| formula | system | method | remark | axial ⁹¹Zr hyperfine coupling b (A∥ = a + 2b) [MHz] |
|---|---|---|---|---|
| baddeleyite (ZrO₂) | complex formed by substitutional Sr on the Zr site and a vacancy on the O sublattice, charge +1, spin 1/2, on the O site with 3 Zr at a mean 2.09 Å, about C1 symmetry, nucleus: Zr with 7 O at 2.03 to 2.26 Å, 2.17 Å from the atom with the most spin | PBEsol on HSE06 geometries | this charge is never the stable one; the isotropic part lacks core polarization | -2.76 |